formula, experiment, functional, remark, result
cubic CdS(110) with a cubic BaS(100) overlayer, -, r²SCAN+rVV10 with HSE06 band edges, -, valence band step from CdS to BaS -0.197 eV; conduction band step from CdS to BaS 0.759 eV
TiO2(100) (P42/mnm) with a cubic GaN(100) overlayer, "the interface of GaN with TiO2: valence band offset 0.09 eV (GaN's edge is the higher, oxidised Ti film, XPS), conduction band offset 0.34 eV (GaN's edge is the higher, oxidised Ti film, XPS)", r²SCAN+rVV10 with HSE06 band edges, -, valence band step from TiO2 to GaN 0.235 eV; conduction band step from TiO2 to GaN -0.135 eV
tetragonal Pb2ZrTiO6(110) [perovskite (100)] with a cubic MgS(100) overlayer, -, r²SCAN+rVV10 with HSE06 band edges, -, valence band step from Pb2ZrTiO6 to MgS 0.506 eV
tetragonal Ba2ZnN2(001) with a cubic PbS(100) overlayer, -, r²SCAN+rVV10 with HSE06 band edges, -, valence band step from Ba2ZnN2 to PbS 0.548 eV; conduction band step from Ba2ZnN2 to PbS -0.192 eV
Fm-3m CaF2(111) on Fm-3m RbF(100), -, r²SCAN+rVV10 with HSE06 band edges, -, valence band step from RbF to CaF2 -0.443 eV; conduction band step from RbF to CaF2 1.31 eV
Fm-3m SrS(100) on I-42d AgAlSe2(101), -, r²SCAN+rVV10 with HSE06 band edges, -, valence band step from AgAlSe2 to SrS 0.0304 eV; conduction band step from AgAlSe2 to SrS 1.13 eV
tetragonal CuGaSe2(110) with a cubic GaAs(110) overlayer, -, r²SCAN+rVV10 with HSE06 band edges, -, valence band step from CuGaSe2 to GaAs 0.347 eV; conduction band step from CuGaSe2 to GaAs 0.289 eV
"Fm-3m NaCl(100) on Fm-3m LiH(100), fit 2", -, r²SCAN+rVV10 with HSE06 band edges, -, valence band step from LiH to NaCl -2.25 eV; conduction band step from LiH to NaCl 0.476 eV
R-3m CdCl2(0001) on R-3m KBiS2(11-20), -, r²SCAN+rVV10 with HSE06 band edges, -, valence band step from KBiS2 to CdCl2 -3.56 eV; conduction band step from KBiS2 to CdCl2 -0.391 eV
orthorhombic La3TaO7(110) with a rhombohedral YOF(0001) overlayer, -, r²SCAN+rVV10 with HSE06 band edges, -, valence band step from La3TaO7 to YOF -1.23 eV; conduction band step from La3TaO7 to YOF 0.501 eV
"P63/mmc MoTe2(0001) on C2/m ZnV2O6(10-1), fit 2", -, r²SCAN+rVV10 with HSE06 band edges, -, valence band step from ZnV2O6 to MoTe2 2.93 eV; conduction band step from ZnV2O6 to MoTe2 0.551 eV
"rhombohedral CdCN2(01-12) with a TiO2(101) (P42/mnm) overlayer, fit 2", -, r²SCAN+rVV10 with HSE06 band edges, -, valence band step from CdCN2 to TiO2 -0.858 eV; conduction band step from CdCN2 to TiO2 -1.08 eV
rhombohedral RbErS2(0001) with an orthorhombic MgTe2O5(010) overlayer, -, r²SCAN+rVV10 with HSE06 band edges, 4f levels left out, valence band step from RbErS2 to MgTe2O5 -2.61 eV; conduction band step from RbErS2 to MgTe2O5 -2.50 eV
monoclinic Li3TaO4(001) with a cubic BaZrO3(100) overlayer, -, r²SCAN+rVV10 with HSE06 band edges, -, valence band step from Li3TaO4 to BaZrO3 0.451 eV; conduction band step from Li3TaO4 to BaZrO3 -1.03 eV
Fm-3m MgO(100) on Fm-3m TmN(100), -, r²SCAN+rVV10 with HSE06 band edges, 4f levels left out, valence band step from TmN to MgO -2.69 eV; conduction band step from TmN to MgO 3.06 eV
cubic Rb2TeCl6(111) with a cubic SrF2(111) overlayer, -, r²SCAN+rVV10 with HSE06 band edges, -, valence band step from Rb2TeCl6 to SrF2 -2.35 eV; conduction band step from Rb2TeCl6 to SrF2 3.64 eV
rhombohedral Ga2O3(0001) with a trigonal GaPO4(0001) overlayer, -, r²SCAN+rVV10 with HSE06 band edges, -, valence band step from Ga2O3 to GaPO4 -0.809 eV; conduction band step from Ga2O3 to GaPO4 1.27 eV
rhombohedral ZnPdF6(01-12) with a rhombohedral Ga2O3(01-12) overlayer, -, r²SCAN+rVV10 with HSE06 band edges, -, valence band step from ZnPdF6 to Ga2O3 0.784 eV; conduction band step from ZnPdF6 to Ga2O3 1.52 eV
monoclinic BiO2(100) with a cubic ZnS(100) overlayer, -, r²SCAN+rVV10 with HSE06 band edges, -, valence band step from BiO2 to ZnS 1.49 eV; conduction band step from BiO2 to ZnS 2.59 eV
"orthorhombic Ca2SnO4(010) with a tetragonal SnO2(101) overlayer, fit 3", -, r²SCAN+rVV10 with HSE06 band edges, -, valence band step from Ca2SnO4 to SnO2 -0.187 eV; conduction band step from Ca2SnO4 to SnO2 -1.81 eV
C2/c Lu2SiO5(10-1) on F-43m InP(110), -, r²SCAN+rVV10 with HSE06 band edges, -, valence band step from InP to Lu2SiO5 -2.42 eV; conduction band step from InP to Lu2SiO5 2.72 eV
cubic BaS(100) with a cubic ZnS(110) overlayer, -, r²SCAN+rVV10 with HSE06 band edges, -, valence band step from BaS to ZnS -0.261 eV; conduction band step from BaS to ZnS 0.0775 eV
"cubic GaAs(100) with a cubic KZnF3(100) overlayer, fit 2", -, r²SCAN+rVV10 with HSE06 band edges, -, valence band step from GaAs to KZnF3 -3.33 eV; conduction band step from GaAs to KZnF3 1.74 eV
cubic ZrO2(110) with a monoclinic La2SiO5(10-1) overlayer, -, r²SCAN+rVV10 with HSE06 band edges, -, valence band step from ZrO2 to La2SiO5 -0.0657 eV; conduction band step from ZrO2 to La2SiO5 1.18 eV
Fm-3m LiBr(100) on R-3m Sr2NI(10-11), -, r²SCAN+rVV10 with HSE06 band edges, -, valence band step from Sr2NI to LiBr -3.13 eV; conduction band step from Sr2NI to LiBr 0.207 eV
monoclinic HfZrO4(001) [ferroelectric hafnia (100)] with a cubic KBr(100) overlayer, -, r²SCAN+rVV10 with HSE06 band edges, -, valence band step from HfZrO4 to KBr 0.952 eV; conduction band step from HfZrO4 to KBr 0.748 eV
"orthorhombic LaOS(111) with a cubic SrF2(111) overlayer, fit 2", -, r²SCAN+rVV10 with HSE06 band edges, -, valence band step from LaOS to SrF2 -5.88 eV; conduction band step from LaOS to SrF2 0.680 eV
F-43m AlP(110) on F-43m GaP(110), the interface of AlP with GaP (zincblende): valence band offset 0.55 eV (GaP's edge is the higher), r²SCAN+rVV10 with HSE06 band edges, -, valence band step from GaP to AlP -0.660 eV; conduction band step from GaP to AlP -0.608 eV
orthorhombic GeAsSe(001) with a cubic Na3OCl(100) overlayer, -, r²SCAN+rVV10 with HSE06 band edges, -, valence band step from GeAsSe to Na3OCl -0.238 eV; conduction band step from GeAsSe to Na3OCl 1.15 eV
cubic CsBr(110) with a cubic K2O(110) overlayer, -, r²SCAN+rVV10 with HSE06 band edges, -, valence band step from CsBr to K2O 2.31 eV; conduction band step from CsBr to K2O -0.0456 eV
tetragonal Ba2ZrS4(001) with a tetragonal SnO2(100) overlayer, -, r²SCAN+rVV10 with HSE06 band edges, -, valence band step from Ba2ZrS4 to SnO2 -1.51 eV; conduction band step from Ba2ZrS4 to SnO2 -0.0168 eV
orthorhombic Cu2HgSiS4(110) with a hexagonal GaN(10-10) overlayer, -, r²SCAN+rVV10 with HSE06 band edges, -, valence band step from Cu2HgSiS4 to GaN -1.14 eV; conduction band step from Cu2HgSiS4 to GaN 0.421 eV